When Cs<sub>4</sub>Pa<sub>3</sub>UO<sub>12</sub> [Im-3m, cubic] is calculated with r²SCAN, the electrons per atom (filled shells, U 6d) is 1.6, the band centre from the valence band top (filled shells, U 6d) is -4.18 eV, the electrons per atom (filled shells, U 5f) is 2.6, the band centre from the valence band top (filled shells, U 5f) is -1.82 eV, the electrons per atom (filled shells, O 2p) is 4.7 and the band centre from the valence band top (filled shells, O 2p) is -3.08 eV.